DFT results

crystal, symmetry, system, method, remark, result
ZrSc2O(100) slab, "Cmmm, orthorhombic", 7.2 Å thick layer, r²SCAN+D3(BJ)-ATM, -, density of states within about 0.2 eV of the Fermi energy 0.917 states/eV per atom
V5Si, Cmmm, "(100) surface, 8.1 Å film", GGA-PBEsol, -, density of states within about 0.2 eV of the Fermi energy 0.985 states/eV per atom
AlHf, -, "(110) film, approximately 12 Å thick, with Ti on the outermost Hf sites", GGA-PBEsol, -, density of states within about 0.2 eV of the Fermi energy 1.036 states/eV per atom
WNb3C4(11-20) slab, "R-3m, rhombohedral", 6.3 Å thick layer, r2SCAN meta-GGA, doubtful, density of states within about 0.2 eV of the Fermi energy 0.488 states/eV per atom
MoTa4, -, "(001) film, around 8 Å thick, {100} surface in the parent cubic setting, substitutional Nb on the outermost Ta sites", rVV10, -, density of states within about 0.2 eV of the Fermi energy 1.220 states/eV per atom
kotulskite (PdTe), P63/mmc, -, WC, -, density of states within about 0.2 eV of the Fermi energy 0.514 states/eV per atom; mean magnitude of the group velocity on the Fermi surface 5.839 10⁵ m/s
ZnMg5(110) slab, "P4/mmm, tetragonal", 4.5 Å thick layer, HSE06 hybrid DFT, -, density of states within about 0.2 eV of the Fermi energy 0.511 states/eV per atom
Au2SbTe, R-3m, -, mTASK, -, density of states within about 0.2 eV of the Fermi energy 0.477 states/eV per atom; mean magnitude of the group velocity on the Fermi surface 10.08 10⁵ m/s
WNb2Si2, "P4/mbm, tetragonal", -, r2SCAN meta-GGA, -, density of states within about 0.2 eV of the Fermi energy 0.518 states/eV per atom
TaSnPtS6, Cm, "sheet, 1 layer", rVV10, -, density of states within about 0.2 eV of the Fermi energy 0.350 states/eV per atom
GaNi5Se2, "I4/mmm, tetragonal", "sheet, 1 monolayer", HSE06 hybrid DFT, -, density of states within about 0.2 eV of the Fermi energy 0.283 states/eV per atom
YNiIn2, Cmcm, "(001) surface, 14.5 Å film", HSE06 hybrid DFT, -, density of states within about 0.2 eV of the Fermi energy 0.561 states/eV per atom
AlCo2Ti, "Imm2, orthorhombic", -, DFT-LDA, -, density of states within about 0.2 eV of the Fermi energy 0.628 states/eV per atom; mean magnitude of the group velocity on the Fermi surface 2.827 10⁵ m/s
Nb7Ti(100) slab, "I4/mmm, tetragonal", 6.9 Å thick layer, GGA-PBEsol, -, density of states within about 0.2 eV of the Fermi energy 1.413 states/eV per atom
Al2CuPd6(001) slab, "Fmmm, orthorhombic", 12.1 Å thick layer, DFT-LDA, -, density of states within about 0.2 eV of the Fermi energy 0.304 states/eV per atom
Mo3W2Nb2(100) slab, "C2/m, monoclinic", 14.9 Å thick layer, GGA-PBEsol, -, density of states within about 0.2 eV of the Fermi energy 0.703 states/eV per atom
Ga2Pt2Rh(11-20) slab, "P-3m1, trigonal", 8.2 Å thick layer, GGA-PBEsol, -, density of states within about 0.2 eV of the Fermi energy 0.508 states/eV per atom
NiSiP2(11-20) slab, "P3m1, trigonal", 3.4 Å thick layer, r²SCAN+rVV10, -, density of states within about 0.2 eV of the Fermi energy 0.605 states/eV per atom
rubidium(001) slab, "I4/mmm, tetragonal", 5.3 Å thick layer, HISS, doubtful, density of states within about 0.2 eV of the Fermi energy 1.194 states/eV per atom
Ni6In2N, Fm-3m, "(111) surface, 13.0 Å film", HSE06 hybrid DFT, -, density of states within about 0.2 eV of the Fermi energy 0.384 states/eV per atom
Cu8Cr(110) slab, "I4/mmm, tetragonal", 10.8 Å thick layer, GGA-PBEsol, -, density of states within about 0.2 eV of the Fermi energy 0.436 states/eV per atom; DOS spin polarization near E_F 1.22 %
CoRu2Sc3(010) slab, "Cmmm, orthorhombic", 6.6 Å thick layer, HSE06 hybrid DFT, -, density of states within about 0.2 eV of the Fermi energy 0.654 states/eV per atom
InZnSr4(110) slab, "P4/mmm, tetragonal", 11.2 Å thick layer, HSE06 hybrid DFT, -, density of states within about 0.2 eV of the Fermi energy 0.680 states/eV per atom
Ir5Rh4, Immm, "(010) surface, 8.1 Å film", HISS, -, density of states within about 0.2 eV of the Fermi energy 0.880 states/eV per atom